DFT results

Compound; Space group; Theory; ω_LO,max [1/cm]
Bi2HoO4Br; P4/mmm, No. 123; DFT (r2SCAN); 542